ZrTaSn2S8 [C2/m]; r2SCAN+D3(BJ)-ATM+SOC; heat of formation: -1.01 eV/atom